the polar dissociation of an isolated IrF$_5$ molecule to IrF$_4$⁺ and F⁻ by electron impact was studied in PBE0-D3(BJ)//ωB97X-D3(BJ) (remark: not checked against measurements; a ground state's spin is unsure), where its thermodynamic energy threshold E$_{thr}$ at 0 K equals 10.72 eV.

Within B2GP-PLYP-D3(BJ)//ωB97X-D3(BJ), the gas-phase dissociative ionization e⁻ + Sn(NMe2)2 → Sn(NMe2) + NMe2⁺ + 2 e⁻ (remark: not checked against measurements; a ground state's spin is unsure; the ion is taken intact, though it has a lower isomer) is found to have a thermodynamic energy threshold E$_{thr}$ at 0 K of 11.38 eV.

Within r2SCAN-D4//ωB97X-D3(BJ), Br⁻ production by DEA to gas-phase InCl$_2$Br with InCl$_2$ as the neutral fragment (remark: not checked against measurements) is found to have a thermodynamic energy threshold E$_{thr}$ at 0 K of -0.18 eV.

dissociative ionization of gaseous BCl$_2$(OSiH$_3$) to BCl$_2$⁺ + SiH$_3$O + 2e⁻ by electron impact was studied in B2GP-PLYP-D3(BJ)//ωB97X-D3(BJ) (remark: not checked against measurements), where its thermodynamic energy threshold E$_{thr}$ at 0 K equals 13.73 eV.